MnRh2Si (Fm-3m) by DFT-PBEsol -> density of electronic states g(E) within roughly 0.4 eV on either side of the Fermi level 0.545 states/eV per atom, spin polarization P close to the Fermi level -9.16 %, max. atomic spin moment ms 3.584 μB, magnetocrystalline anisotropy energy (positive for an easy axis) 0.000 meV per atom, magneto-crystalline anisotropy energy (MAE) per volume (positive values favour an easy axis) 0.000 MJ/m³, M_orb for the most magnetic atomic species 0.021 μB